Simulation summary

SCAN run on lithium palladium iodide (Li₂PdI₆) [No. 162], nanosheet, 2 layers finished: electron affinity = 5.3 eV
WC run on HPN₂(100) surface [No. 19], 7.0 Å film finished: electron affinity = 3.8 eV